[r²SCAN] HfN6Np3Zr2 in No. 12: Bader volume averaged over Np sites = 17.5 Å^3, Bader volume averaged over Hf sites = 11.1 Å^3, Bader volume averaged over Zr sites = 11.6 Å^3, Bader volume averaged over N sites = 12.3 Å^3
[r²SCAN] DyGaPt in No. 62: Bader volume averaged over Dy sites = 16.0 Å^3, Bader volume averaged over Pt sites = 26.1 Å^3, Bader volume averaged over Ga sites = 15.7 Å^3
[r2SCAN+rVV10] Ca6Te5 in No. 12: Bader volume averaged over Ca sites = 16.9 Å^3, Bader volume averaged over Te sites = 49.8 Å^3
[r2SCAN+rVV10] CaLaAgSe2S in Cmcm: Bader volume averaged over Ag sites = 20.1 Å^3, Bader volume averaged over Ca sites = 14.8 Å^3, Bader volume averaged over La sites = 20.9 Å^3, Bader volume averaged over Se sites = 33.0 Å^3, Bader volume averaged over S sites = 27.2 Å^3
[r²SCAN] BaMg9Zn3 in No. 12: Bader volume averaged over Ba sites = 29.7 Å^3, Bader volume averaged over Mg sites = 13.8 Å^3, Bader volume averaged over Zn sites = 43.2 Å^3
[r²SCAN] EuP6N12H4 in Fmm2: Bader volume averaged over Eu sites = 19.2 Å^3, Bader volume averaged over P sites = 3.4 Å^3, Bader volume averaged over N sites = 16.1 Å^3, Bader volume averaged over H sites = 3.1 Å^3
[r²SCAN] Ga3Ge in No. 225: Bader volume averaged over Ga sites = 17.7 Å^3, Bader volume averaged over Ge sites = 20.3 Å^3
[r2SCAN+rVV10] Cl6Cs2PTl in No. 225: Bader volume averaged over Cs sites = 39.8 Å^3, Bader volume averaged over Tl sites = 27.2 Å^3, Bader volume averaged over P sites = 12.2 Å^3, Bader volume averaged over Cl sites = 31.4 Å^3
[r2SCAN+rVV10] Br6GaIn5 in No. 12: Bader volume averaged over In sites = 29.3 Å^3, Bader volume averaged over Ga sites = 23.4 Å^3, Bader volume averaged over Br sites = 35.8 Å^3
[r²SCAN] LaPPd in No. 109: Bader volume averaged over La sites = 21.2 Å^3, Bader volume averaged over Pd sites = 20.9 Å^3, Bader volume averaged over P sites = 21.7 Å^3
[r²SCAN] FeNi5V4 in No. 123: Bader volume averaged over V sites = 10.1 Å^3, Bader volume averaged over Fe sites = 10.7 Å^3, Bader volume averaged over Ni sites = 12.8 Å^3
[r²SCAN] Mn3S4 in No. 2: Bader volume averaged over Mn sites = 10.8 Å^3, Bader volume averaged over S sites = 25.2 Å^3